Computed values

With DFT-LDA, we obtain for monoclinic Al2GaInSb4 [Pm] a calculated bandgap of 0.26 eV. Calculations on trigonal CdSSeZn [P3m1] with r²SCAN yield a unit-cell edge length a of 4.041 Å and a cell length c of 6.781 Å. Calculations on the (11-20) surface of hexagonal LiPd [P-6m2] (thickness t = 5.5 Å) with LDA (VWN) yield a calculated bandgap of 0.00 eV. Calculations on a neutral Br vacancy (3-fold site) in orthorhombic Br2Sr [Pnma] (24-atom supercell) with GGA-PBE yield a M_tot per cell of 1 Bohr magnetons and a largest local spin magnetic moment μ_spin of 0.030 Bohr magnetons. Calculations on chalcopyrite AgAlS2 [I-42d] with WC (remark: doubtful: it includes the strain energy of another functional's geometry) yield a ΔE_f of -0.78 eV per atom. Calculations on orthorhombic GeSiZr2 [Pmn2_1] with r²SCAN yield a density of states N(E) averaged over approximately E_F ± 0.4 eV of 0.284 states/eV per atom. Calculations on a neutral N vacancy (next to 2 Hf and 4 Ti) in orthorhombic HfNTi [Cmmm] (24 atoms per supercell, pure elements as reference) with PET-MAD-S 1.6 (machine-learned potential) yield an E_f of 4.50 eV. Calculations on the (100) surface of orthorhombic SiSn [Pmma] (hydrogen-terminated film, 16.6 Å thick) with DFT-LDA yield an IP of 4.51 eV. Calculations on a Pb-on-In substitution (site 2 of 2) in rhombohedral AlGaIn2O6 [R3] (1 out of 8) with GGA-PBEsol (remark: doubtful) yield a M_tot per cell of 0.926 Bohr magnetons. With PET-OMAD-S (machine-learned potential), we obtain for trigonal N3NbTaV [P3m1] a G_H of 206.7 GPa, an E_VRH of 507.2 GPa, an elastic modulus C11 of 558.4 GPa, an elastic modulus C12 of 169.0 GPa, an elastic modulus C13 of 153.1 GPa and an elastic modulus C33 of 733.8 GPa. With GGA-PBE, we obtain for a sheet of WMoTe2S2 an average nearest-neighbor distance ⟨d_NN⟩ of 2.545 Å, a geometric thickness (center to center of the outermost atoms) of 3.469 Å, a unit-cell edge length a of 3.216 Å, a unit cell dimension b of 6.297 Å, an average distance d_avg from Te to the 3 nearest atoms of 2.893 Å and an average distance d_avg from S to the 3 nearest atoms of 2.387 Å. With HSE, we obtain for the (100) surface of tetragonal Al4As5Ga [I-4] (thickness t = 18.0 Å) a calculated min. direct gap of 1.241 eV.